Relaxed structures from a DFT study of SiH2CH3 adsorbed on Si-terminated C54-TiSi2(111) precovered with 17.6 Ti per nm²

They can include metastable forms and reference structures, such as a clean host or a free molecule. Learned potentials proposed many of the starting structures, and made any amorphous part.

A slab (CH5Si49Ti48, net moment 4.1 μB), relaxed in rev-vdW-DF2 with the first 30 atoms held:
103
Lattice="11.8869 0 0 -3.2621 11.4608 0 0 0 25" pbc="T T F"
Si 0.07 2.651 6
Si 6.014 2.651 6
Si 2.945 6.471 6
Si 8.889 6.471 6
Si -0.123 10.292 6
Si 5.82 10.292 6
Si 3.042 1.896 6.934
Si 8.986 1.896 6.934
Si -0.026 5.716 6.934
Si 5.917 5.716 6.934
Si 2.849 9.536 6.934
Si 8.792 9.536 6.934
Ti 5.072 0.384 7.256
Ti 11.016 0.384 7.256
Ti 2.004 4.204 7.256
Ti 7.947 4.204 7.256
Ti -1.065 8.024 7.256
Ti 4.879 8.024 7.256
Ti -0.968 3.448 8.19
Ti 4.975 3.448 8.19
Ti 1.907 7.269 8.19
Ti 7.85 7.269 8.19
Ti -1.162 11.089 8.19
Ti 4.782 11.089 8.19
Si 1.062 1.936 8.512
Si 7.005 1.936 8.512
Si 3.937 5.757 8.512
Si 9.88 5.757 8.512
Si 0.868 9.577 8.512
Si 6.812 9.577 8.512
Si 4.024 1.174 9.432
Si 9.964 1.174 9.431
Si 0.954 4.991 9.432
Si 6.897 4.992 9.434
Si -2.116 8.813 9.432
Si 3.829 8.816 9.43
Si 2.959 3.42 9.721
Si 8.896 3.42 9.719
Si -0.114 7.237 9.715
Si 5.832 7.237 9.717
Si 2.762 11.063 9.72
Si 8.705 11.058 9.716
Si -0.074 2.703 10.727
Si 5.867 2.703 10.734
Si 2.799 6.524 10.722
Si 8.737 6.521 10.731
Si -0.273 10.343 10.724
Si 5.67 10.339 10.723
Ti 1.972 1.21 11.012
Ti 7.915 1.209 11.018
Ti -1.101 5.028 11.007
Ti 4.849 5.034 11.025
Ti 7.717 8.847 11.017
Ti 1.773 8.85 11.002
Ti 10.877 0.36 11.849
Ti 4.734 8.012 11.841
Ti 4.932 0.366 11.86
Ti 1.871 4.19 11.857
Ti 7.807 4.186 11.863
Ti -1.203 8.007 11.851
Si 9.954 2.704 12.348
Si 0.934 6.535 12.34
Si -2.127 10.348 12.346
Si 4.017 2.721 12.366
Si 6.893 6.544 12.376
Si 3.816 10.358 12.356
Si 0.673 2.09 13.281
Si 6.614 2.075 13.3
Si 3.542 5.909 13.303
Si 9.488 5.898 13.277
Si 0.456 9.73 13.286
Si 6.407 9.7 13.297
Ti 2.798 0.676 13.63
Ti 8.749 0.65 13.641
Ti -0.27 4.486 13.61
Ti 5.682 4.484 13.649
Ti 2.579 8.316 13.589
Ti 8.553 8.317 13.643
Ti 2.58 3.587 14.334
Ti 8.55 3.553 14.324
Ti -0.496 7.399 14.32
Ti 2.378 11.221 14.331
Ti 8.357 11.242 14.303
Ti 5.44 7.375 14.373
Ti 1.55 6.034 14.948
Ti 4.651 2.228 14.97
Ti 10.602 2.2 14.961
Ti 7.578 5.983 14.985
Ti 4.423 9.808 14.965
Ti -1.508 9.852 14.964
Ti 1.471 1.406 15.702
Ti 7.42 1.374 15.71
Ti 10.297 5.211 15.698
Ti 1.253 9.036 15.693
Ti 4.244 5.274 15.774
Ti 7.119 9.183 15.767
Si 6.067 7.044 16.786
H 7.402 6.125 16.939
H 6.66 8.302 17.574
H 3.87 6.232 17.89
H 5.209 5.026 18.105
C 4.964 6.108 18.073
H 5.124 6.49 19.092

A slab (CH5Si49Ti48, net moment 3.6 μB), relaxed in rev-vdW-DF2 with the first 30 atoms held:
103
Lattice="11.8869 0 0 -3.2621 11.4608 0 0 0 25" pbc="T T F"
Si 0.07 2.651 6
Si 6.014 2.651 6
Si 2.945 6.471 6
Si 8.889 6.471 6
Si -0.123 10.292 6
Si 5.82 10.292 6
Si 3.042 1.896 6.934
Si 8.986 1.896 6.934
Si -0.026 5.716 6.934
Si 5.917 5.716 6.934
Si 2.849 9.536 6.934
Si 8.792 9.536 6.934
Ti 5.072 0.384 7.256
Ti 11.016 0.384 7.256
Ti 2.004 4.204 7.256
Ti 7.947 4.204 7.256
Ti -1.065 8.024 7.256
Ti 4.879 8.024 7.256
Ti -0.968 3.448 8.19
Ti 4.975 3.448 8.19
Ti 1.907 7.269 8.19
Ti 7.85 7.269 8.19
Ti -1.162 11.089 8.19
Ti 4.782 11.089 8.19
Si 1.062 1.936 8.512
Si 7.005 1.936 8.512
Si 3.937 5.757 8.512
Si 9.88 5.757 8.512
Si 0.868 9.577 8.512
Si 6.812 9.577 8.512
Si 4.027 1.168 9.44
Si 9.966 1.175 9.434
Si 0.952 4.99 9.433
Si 6.895 4.987 9.433
Si -2.113 8.815 9.429
Si 3.833 8.816 9.427
Si 2.954 3.416 9.721
Si 8.902 3.42 9.723
Si -0.118 7.235 9.713
Si 5.832 7.233 9.704
Si 2.764 11.06 9.721
Si 8.7 11.058 9.716
Si -0.088 2.708 10.728
Si 2.8 6.524 10.732
Si 8.744 6.518 10.717
Si 5.684 10.35 10.718
Si 5.851 2.694 10.752
Si -0.282 10.354 10.76
Ti 1.951 1.214 10.995
Ti 7.913 1.21 11.017
Ti -1.09 5.036 11.021
Ti 4.837 5.026 11.015
Ti 1.766 8.846 10.986
Ti 7.724 8.85 11.006
Ti -1.211 8.012 11.848
Ti 4.761 8.011 11.83
Ti 4.941 0.353 11.866
Ti 10.888 0.387 11.855
Ti 1.855 4.175 11.857
Ti 7.803 4.173 11.858
Si 0.948 6.532 12.35
Si 6.882 6.522 12.325
Si 3.837 10.359 12.337
Si 3.979 2.706 12.401
Si 9.961 2.728 12.37
Si -2.154 10.354 12.396
Si 6.601 2.056 13.321
Si 3.523 5.902 13.291
Si 9.477 5.866 13.259
Si 0.479 9.726 13.323
Si 6.441 9.728 13.276
Si 0.679 2.09 13.35
Ti 2.611 8.339 13.534
Ti 2.786 0.656 13.561
Ti 8.75 0.669 13.629
Ti 5.663 4.472 13.613
Ti 8.542 8.274 13.627
Ti -0.252 4.495 13.672
Ti 8.522 3.569 14.337
Ti -0.514 7.386 14.258
Ti 5.462 7.393 14.28
Ti 2.566 3.652 14.41
Ti 2.458 11.188 14.376
Ti 8.29 11.214 14.396
Ti 7.507 6.009 14.923
Ti 4.487 9.797 14.941
Ti 4.619 2.188 15.024
Ti 10.574 2.216 14.978
Ti 1.6 6.17 15.021
Ti -1.466 9.864 15.011
Ti 7.412 1.396 15.715
Ti 4.453 5.257 15.703
Ti 10.23 5.276 15.693
Ti 7.202 8.962 15.704
Ti 1.556 1.344 15.784
Ti 1.279 8.897 15.784
Si 0.43 11.407 16.019
H 2.945 2.773 16.056
H -2.683 11.102 16.07
C 1.674 7.213 17.16
H 1.785 6.121 17.349
H 2.585 7.675 17.601
H 0.804 7.519 17.782

A slab (CH5Si49Ti48, net moment 3.8 μB), relaxed in rev-vdW-DF2 with the first 30 atoms held:
103
Lattice="11.8869 0 0 -3.2621 11.4608 0 0 0 25" pbc="T T F"
Si 0.07 2.651 6
Si 6.014 2.651 6
Si 2.945 6.471 6
Si 8.889 6.471 6
Si -0.123 10.292 6
Si 5.82 10.292 6
Si 3.042 1.896 6.934
Si 8.986 1.896 6.934
Si -0.026 5.716 6.934
Si 5.917 5.716 6.934
Si 2.849 9.536 6.934
Si 8.792 9.536 6.934
Ti 5.072 0.384 7.256
Ti 11.016 0.384 7.256
Ti 2.004 4.204 7.256
Ti 7.947 4.204 7.256
Ti -1.065 8.024 7.256
Ti 4.879 8.024 7.256
Ti -0.968 3.448 8.19
Ti 4.975 3.448 8.19
Ti 1.907 7.269 8.19
Ti 7.85 7.269 8.19
Ti -1.162 11.089 8.19
Ti 4.782 11.089 8.19
Si 1.062 1.936 8.512
Si 7.005 1.936 8.512
Si 3.937 5.757 8.512
Si 9.88 5.757 8.512
Si 0.868 9.577 8.512
Si 6.812 9.577 8.512
Si 4.022 1.175 9.431
Si 9.964 1.172 9.436
Si 0.954 4.992 9.431
Si 6.899 4.991 9.43
Si -2.117 8.815 9.434
Si 3.83 8.815 9.433
Si 2.954 3.419 9.718
Si 8.899 3.417 9.715
Si -0.115 7.24 9.716
Si 5.83 7.234 9.71
Si 2.764 11.06 9.719
Si 8.705 11.06 9.725
Si -0.074 2.702 10.732
Si 5.867 2.703 10.73
Si 2.799 6.527 10.725
Si 8.75 6.526 10.72
Si -0.274 10.346 10.729
Si 5.67 10.344 10.736
Ti 1.97 1.213 11.015
Ti 7.912 1.21 11.021
Ti -1.099 5.026 11.004
Ti 4.844 5.028 11.01
Ti 7.71 8.845 11.017
Ti 1.771 8.853 11.005
Ti 4.742 8.013 11.836
Ti 4.932 0.373 11.854
Ti 10.878 0.363 11.868
Ti 1.87 4.189 11.857
Ti 7.817 4.178 11.857
Ti -1.196 8.013 11.859
Si 0.936 6.533 12.344
Si 6.896 6.514 12.314
Si 4.017 2.724 12.362
Si 9.953 2.707 12.354
Si -2.129 10.355 12.36
Si 3.811 10.35 12.365
Si 0.671 2.103 13.296
Si 6.605 2.101 13.3
Si 3.555 5.937 13.281
Si 9.485 5.912 13.277
Si 0.476 9.734 13.297
Si 6.426 9.751 13.334
Ti 2.792 0.686 13.622
Ti 8.731 0.678 13.645
Ti -0.287 4.493 13.606
Ti 5.666 4.508 13.641
Ti 2.595 8.307 13.607
Ti 8.559 8.312 13.637
Ti 2.603 3.603 14.334
Ti 8.539 3.583 14.33
Ti -0.475 7.408 14.33
Ti 5.56 7.409 14.304
Ti 2.369 11.25 14.315
Ti 8.375 11.238 14.352
Ti 1.531 6.013 14.944
Ti 4.649 2.25 14.977
Ti 10.591 2.217 14.969
Ti 7.533 6.019 14.963
Ti 4.398 9.791 15.03
Ti -1.468 9.862 14.974
Ti 1.478 1.433 15.708
Ti 7.406 1.391 15.704
Ti 10.268 5.246 15.692
Ti 4.215 5.451 15.749
Ti 1.352 9.046 15.715
Ti 7.239 9.039 15.745
Si 4.975 7.839 16.691
H 3.865 9.072 16.798
H 3.957 6.718 17.298
H 7.011 8.751 18.071
C 6.06 8.194 18.246
H 6.357 7.249 18.726
H 5.501 8.805 18.972

A slab (CH5Si49Ti48, net moment 3.7 μB), relaxed in rev-vdW-DF2 with the first 30 atoms held:
103
Lattice="11.8869 0 0 -3.2621 11.4608 0 0 0 25" pbc="T T F"
Si 0.07 2.651 6
Si 6.014 2.651 6
Si 2.945 6.471 6
Si 8.889 6.471 6
Si -0.123 10.292 6
Si 5.82 10.292 6
Si 3.042 1.896 6.934
Si 8.986 1.896 6.934
Si -0.026 5.716 6.934
Si 5.917 5.716 6.934
Si 2.849 9.536 6.934
Si 8.792 9.536 6.934
Ti 5.072 0.384 7.256
Ti 11.016 0.384 7.256
Ti 2.004 4.204 7.256
Ti 7.947 4.204 7.256
Ti -1.065 8.024 7.256
Ti 4.879 8.024 7.256
Ti -0.968 3.448 8.19
Ti 4.975 3.448 8.19
Ti 1.907 7.269 8.19
Ti 7.85 7.269 8.19
Ti -1.162 11.089 8.19
Ti 4.782 11.089 8.19
Si 1.062 1.936 8.512
Si 7.005 1.936 8.512
Si 3.937 5.757 8.512
Si 9.88 5.757 8.512
Si 0.868 9.577 8.512
Si 6.812 9.577 8.512
Si 4.023 1.171 9.43
Si 9.966 1.171 9.432
Si 0.956 4.996 9.433
Si 6.895 4.996 9.433
Si -2.114 8.816 9.431
Si 3.827 8.811 9.436
Si 2.954 3.414 9.709
Si 8.897 3.418 9.713
Si -0.111 7.24 9.72
Si 5.829 7.242 9.724
Si 2.762 11.057 9.716
Si 8.706 11.06 9.721
Si -0.076 2.706 10.722
Si 5.876 2.704 10.717
Si 2.789 6.522 10.741
Si 8.74 6.527 10.722
Si -0.272 10.345 10.73
Si 5.675 10.339 10.734
Ti 1.971 1.212 11.015
Ti 7.914 1.204 11.006
Ti -1.103 5.032 11.005
Ti 4.833 5.026 11.009
Ti 1.774 8.849 11.02
Ti 7.723 8.855 11.015
Ti 1.868 4.196 11.837
Ti 4.941 0.355 11.856
Ti 10.88 0.368 11.861
Ti 7.816 4.196 11.853
Ti -1.205 8.014 11.854
Ti 4.736 7.996 11.869
Si 4.022 2.695 12.313
Si 9.948 2.714 12.341
Si 0.93 6.523 12.371
Si 6.888 6.547 12.352
Si 3.817 10.344 12.356
Si -2.122 10.368 12.367
Si 0.666 2.097 13.28
Si 6.61 2.078 13.273
Si 9.484 5.911 13.285
Si 0.468 9.733 13.298
Si 6.422 9.733 13.299
Si 3.55 5.915 13.362
Ti 2.799 0.679 13.639
Ti 8.73 0.667 13.613
Ti -0.285 4.485 13.622
Ti 5.681 4.483 13.591
Ti 2.59 8.311 13.641
Ti 8.55 8.323 13.63
Ti 2.641 3.552 14.299
Ti 8.528 3.584 14.319
Ti -0.508 7.423 14.318
Ti 2.4 11.215 14.33
Ti 8.345 11.241 14.347
Ti 5.498 7.411 14.352
Ti 10.544 2.198 14.942
Ti 4.657 2.203 14.958
Ti 1.532 5.963 15.038
Ti 7.526 6.029 14.955
Ti -1.485 9.893 14.98
Ti 4.451 9.852 14.969
Ti 7.39 1.429 15.692
Ti 1.36 1.593 15.735
Ti 10.303 5.244 15.706
Ti 1.262 9.028 15.701
Ti 7.229 9.053 15.71
Ti 4.448 5.12 15.763
Si 2.25 4.067 16.705
H 1.214 5.34 16.878
H 3.524 4.667 17.478
H 0.674 2.33 17.83
C 1.566 2.94 18.114
H 2.351 2.269 18.497
H 1.203 3.555 18.953

A slab (CH5Si49Ti48, net moment 3.7 μB), relaxed in rev-vdW-DF2 with the first 30 atoms held:
103
Lattice="11.8869 0 0 -3.2621 11.4608 0 0 0 25" pbc="T T F"
Si 0.07 2.651 6
Si 6.014 2.651 6
Si 2.945 6.471 6
Si 8.889 6.471 6
Si -0.123 10.292 6
Si 5.82 10.292 6
Si 3.042 1.896 6.934
Si 8.986 1.896 6.934
Si -0.026 5.716 6.934
Si 5.917 5.716 6.934
Si 2.849 9.536 6.934
Si 8.792 9.536 6.934
Ti 5.072 0.384 7.256
Ti 11.016 0.384 7.256
Ti 2.004 4.204 7.256
Ti 7.947 4.204 7.256
Ti -1.065 8.024 7.256
Ti 4.879 8.024 7.256
Ti -0.968 3.448 8.19
Ti 4.975 3.448 8.19
Ti 1.907 7.269 8.19
Ti 7.85 7.269 8.19
Ti -1.162 11.089 8.19
Ti 4.782 11.089 8.19
Si 1.062 1.936 8.512
Si 7.005 1.936 8.512
Si 3.937 5.757 8.512
Si 9.88 5.757 8.512
Si 0.868 9.577 8.512
Si 6.812 9.577 8.512
Si 4.02 1.176 9.433
Si 9.967 1.175 9.433
Si 0.952 4.991 9.436
Si 6.898 4.996 9.431
Si -2.114 8.812 9.43
Si 3.829 8.811 9.432
Si 2.954 3.422 9.724
Si 8.9 3.42 9.72
Si -0.113 7.237 9.716
Si 5.831 7.24 9.721
Si 2.76 11.058 9.713
Si 8.704 11.054 9.709
Si -0.085 2.702 10.741
Si 5.865 2.707 10.722
Si 2.8 6.519 10.734
Si 8.74 6.525 10.73
Si -0.261 10.345 10.717
Si 5.673 10.346 10.722
Ti 1.958 1.206 11.009
Ti 7.909 1.212 11.005
Ti -1.101 5.029 11.02
Ti 4.848 5.035 11.015
Ti 1.777 8.845 11.006
Ti 7.72 8.853 11.015
Ti 10.88 0.375 11.837
Ti 4.941 0.376 11.853
Ti 1.861 4.176 11.869
Ti 7.807 4.194 11.854
Ti -1.196 7.995 11.856
Ti 4.743 8.008 11.861
Si -2.115 10.335 12.313
Si 3.81 10.354 12.341
Si 4.013 2.727 12.352
Si 9.942 2.703 12.371
Si 0.942 6.524 12.356
Si 6.89 6.548 12.367
Si 6.609 2.091 13.285
Si 3.547 5.913 13.299
Si 9.479 5.914 13.298
Si 0.473 9.719 13.273
Si 6.415 9.738 13.28
Si 0.675 2.095 13.362
Ti 2.806 0.663 13.591
Ti 8.727 0.665 13.622
Ti -0.285 4.491 13.641
Ti 5.675 4.503 13.63
Ti 2.593 8.308 13.613
Ti 8.548 8.32 13.64
Ti 8.504 3.603 14.318
Ti -0.475 7.395 14.33
Ti 5.47 7.42 14.346
Ti 2.39 11.224 14.319
Ti 8.391 11.193 14.299
Ti 2.623 3.591 14.352
Ti 4.407 9.838 14.942
Ti 10.544 2.143 15.037
Ti 4.652 2.209 14.955
Ti 1.576 6.032 14.969
Ti 7.527 6.073 14.98
Ti -1.481 9.844 14.958
Ti 7.429 1.423 15.706
Ti 4.354 5.233 15.71
Ti 10.274 5.208 15.701
Ti 1.253 9.07 15.692
Ti 7.109 9.235 15.735
Ti 1.573 1.301 15.763
Si 11.262 0.248 16.704
H 10.226 1.521 16.878
H 0.649 0.848 17.477
H 6.426 9.97 17.831
C 7.316 10.583 18.114
H 8.102 9.913 18.499
H 6.951 11.199 18.951
